[DFT-PBE] YNi₁₂ (I4/mmm): volume = 12 Å3/atom